We ran r2SCAN meta-GGA on tetragonal TiVFe2Ru4 (P4/mmm) and found that its shear modulus is 114 GPa and its Young's modulus E is 296 GPa.